Calculated properties

Task: estimate the r²SCAN result for diffusion of cobalt atoms along the Σ9 coincidence-site-lattice symmetric tilt boundary (221)[1$\bar{1}$0] in fcc copper (remark: this method missed its lab check).
Answer: segregation energy from its most stable site in bulk Cu (negative if bound) 0.00 eV

Q: What does ωB97M-V//ωB97X-D3(BJ) give for e + Pt(O$_2$CH) → Pt+ + O$_2$CH- + e (ion-pair production, gas phase) (remark: not checked against measurements; includes a large, rough spin-orbit shift)?
A: The thermochemical threshold energy at 0 K is 8.29 eV.

Q: What does ωB97M-V without VV10//ωB97X-D3(BJ) give for gaseous PtOBr2 (name: dibromooxoplatinum) (remark: not checked against measurements; a ground state's spin is unsure)?
A: The mean static electronic polarizability is 13.7 Å³.

Q: What does r2SCAN+rVV10 give for a surface O atom (bonded to Si, and to Mo of the adsorbate; 0.3 Å below the adsorbate-free surface's top heavy atom) beside the adsorbed product of the step O-MoCl4* + BEt3 → O-MoEtCl3* + BEt2Cl (earlier: MoCl5 binds at O-H and loses Cl as HCl) on (101) face of alpha-cristobalite SiO$_2$ carrying 4.9 hydroxyls per square nanometre as single silanols (coverage 0.61 per nm²) (remark: the product may have lower forms)?
A: The bond length O-Si is 1.65 Å and the bond length O-Mo (to the adsorbate) is 1.81 Å.

Task: estimate the RPBE on r2SCAN+rVV10 geometries result for one Na atom on a free-standing trigonal-prismatic (1H) MoTe$_2$ monolayer missing one Te atom from its upper face (remark: the same calculation in r2SCAN+rVV10 missed its lab check).
Answer: binding energy (at its deepest site, against the free atom, positive if bound) 1.74 eV, energy relative to the free atom (at the transition state for passing through) 2.26 eV, energy relative to an adatom on the pristine sheet (at its deepest site) -1.21 eV and energy relative to an adatom on the pristine sheet (at the transition state for passing through) 2.79 eV

Task: estimate the transition-state theory on optB88-vdW//r2SCAN+rVV10 result for the reaction Ru(tmm)(CO)3 → C7H5O3Ru* + H* (by C-H scission; Ru(tmm)(CO)3 = tricarbonyl(trimethylenemethane)ruthenium) at a full inhibitor layer of acetylacetone (enol) (bound by Hacac → C5H7O2* + ½ H2; 2.7 per nm²), less one molecule per cell, on Co (0001), bare (1.47 nm² cell, gas at 10 Pa) (remark: not checked against measurements; an unconfirmed saddle; no path to this product was searched; the inhibitors move aside, over an unknown barrier; with estimated vibrations).
Answer: log10 of the reverse rate constant in s⁻¹ (250 °C) 5.7

Q: What does HSE06 + a hydrogenic model with r2SCAN's band mass give for the $\mathrm{N_{Te}}$ defect in rhombohedral germanium(II) telluride (remark: spin-orbit coupling matters here, and is left out; this method missed its lab check)?
A: The transition level above valence band (0/-1) is 0.00 eV and the transition level below conduction band (0/-1) is 0.72 eV.

Task: estimate the ωB97M-V/C-PCM//B3LYP-D4 result for Hf–N bond scission in Hf(OH)$_3$-NHHf(OH)$_3$ (oxidized Hf nitride surface cluster) by aqueous H$_2$O$_2$ with retention of the O–O bond (3 further explicit waters, etchant at 1 mol/L, a path on which the metal first binds the new group) (remark: this method missed its lab check; the metal has fewer neighbors than in many solids, so may react far more easily than its film; the metal may hold too few waters; ωB97M-V's barriers on metals are below measured ones; forms with a further bridge, which can be much lower, were left out).
Answer: Gibbs energy barrier at 25 °C (largest rise from the reactants or any minimum reached first) 78.4 kJ/mol and log10 of the Eyring rate per bond in s⁻¹ (25 °C, 1 mol/L of etchant) -0.9

Q: What does B2GP-PLYP-D3(BJ)//ωB97X-D3(BJ) give for the gas-phase dissociative ionization e⁻ + SO3 → SO2 + O⁺ + 2 e⁻ (remark: not checked against measurements)?
A: The thermochemical threshold energy at 0 K is 17.02 eV.

Task: estimate the r2SCAN+rVV10//rev-vdW-DF2 result for the surface step WF$_6$* + SiH$_3$* → WF$_5$* + SiH$_3$F* on the silicon-terminated (112) face of tetragonal WSi$_2$ (remark: the same calculation in rev-vdW-DF2 missed its lab check; only an estimate, as no saddle converged).
Answer: activation barrier from the separately adsorbed reactants 0.62 eV

Task: estimate the one-shot HSE06 on r2SCAN+rVV10 orbitals and geometries result for a free-standing (101) film of 5 cation layers cut from tetragonal (P42/nmc) ZrO2 (indexed on a 3.6 × 3.6 × 5.2 Å cell, with 1 H2O taken up on each face per 45 Å² cell) (remark: not checked against measurements; sensitive to the arrangement of H; the k-mesh can miss a band edge).
Answer: electron affinity (from the bulk band edge, mean of both faces) 2.13 eV

Q: What does rev-vdW-DF2//r2SCAN+rVV10 give for the reaction O-[C3H9Si]* + Hf(NMe2)4 → O-Hf(NMe2)3* + [C3H9Si]NMe2 (Hf(NMe2)4 = tetrakis(dimethylamido)hafnium) at a full inhibitor layer of (dimethylamino)trimethylsilane (bound by SiMe3(NMe2) + H* → SiC3H9* + C2H7N; 3.4 per nm²), less one molecule per cell, on amorphous TiO$_2$ surface bearing 4.1 OH groups per nm² (1.46 nm² cell) (remark: not checked against measurements; one patch of a glass that a learned potential made)?
A: The reaction energy (from the separated reactants to the adsorbed products) is -0.20 eV and the reaction energy (from the separated reactants to the separated products) is -0.37 eV.

Task: estimate the scalar-relativistic r2SCAN result for a homonuclear pair of neutral aluminum atoms in isolation (lowest electronic state found).
Answer: highest occupied orbital energy (0.35 Å apart) -5.62 eV, highest occupied orbital energy (0.4 Å apart) -6.05 eV, highest occupied orbital energy (0.45 Å apart) -6.42 eV, highest occupied orbital energy (0.5 Å apart) -6.92 eV, highest occupied orbital energy (0.6 Å apart) -5.91 eV and highest occupied orbital energy (0.7 Å apart) -5.64 eV

Task: estimate the transition-state theory on r2SCAN+rVV10 result for the reaction Ru(cymene)(chd) → C16H21Ru* + H* (by C-H scission; Ru(cymene)(chd) = (1,3-cyclohexadiene)(p-cymene)ruthenium) on a-WO$_3$ surface (4.1 OH nm⁻²) representing the native oxide of tungsten (1.46 nm² cell, gas at 10 Pa) (remark: this method missed its lab check on sticking probabilities; a lower path may exist; an electron probably moves on adsorption; one patch of a glass that a learned potential made; the adsorbed molecule is an ion; with estimated vibrations).
Answer: log10 of the prefactor of the reaction from the adsorbed state in s⁻¹ (250 °C) 13.5 and log10 of the rate constant of the reaction from the adsorbed state in s⁻¹ (250 °C) -0.3

Task: estimate the HSE06 on r2SCAN+rVV10 geometries result for polar orthorhombic (Pca21) Hf$_{0.5}$Zr$_{0.5}$O$_2$ with Lu on 6.25% of the cation sites and compensating vacancies on 1.56% of the O sites (stress-free, one quasi-random Hf15Zr15Lu2O63 cell, uniform polarization reversal with the polar and spacer layers swapping roles) (remark: not checked against measurements).
Answer: switching barrier 48.2 meV per formula unit

Task: estimate the r²SCAN result for an O atom (neighbours Ga at 1.82 Å (which has 3 O), In at 2.12 Å (5 O), In at 2.24 Å (6 O); 2.9 Å from the defect) at an O vacancy (charge +1; the missing O was bonded to 1 In and 2 Ga; nearest metals Ga at 1.8 Å, Ga at 2.1 Å, In at 2.6 Å, Ga at 3.3 Å and Zn at 3.6 Å) in amorphous In-Ga-Zn oxide (In:Ga:Zn = 3:2:1) (remark: a learned potential made the glass; it may ionize in a larger cell; this form is never the stable one in HSE06).
Answer: net s spin on the atom (in its PAW sphere) 0.006 electrons and net p spin on the atom (in its PAW sphere) 0.056 electrons